DFT results

* La₆Bi₂AsTe₃ (C2/m): r2SCAN+rVV10 cell volume per atom 33.9 A^3/atom